Crystal; System; Method; Remark; Core-level C 1s binding-energy shift (relative to C bonded to 3 H and Si in gaseous SiMe2(NMe2)2) [eV]; Initial-state part of the C 1s shift (relative to C bonded to 3 H and Si in gaseous SiMe2(NMe2)2) [eV]; Final-state (screening) part of the C 1s shift (relative to C bonded to 3 H and Si in gaseous SiMe2(NMe2)2) [eV]
α-cristobalite SiO₂(101) surface with 4.9 single silanol groups per nm²; "C atom (in C2H7OSi; bonded to 3 H and Si; one of 2 alike) of the adsorbed product of the step O-SiMe2(NMe2)* + H2O → O-SiMe2(OH)* + HNMe2 (earlier: SiMe2(NMe2)2 binds at O-H and loses NMe2 as HNMe2), at a coverage of 0.61/nm²"; r2SCAN ΔSCF on r2SCAN+rVV10 geometries; "not checked against measurements; the product may have lower forms"; 0.34; 0.70; -0.36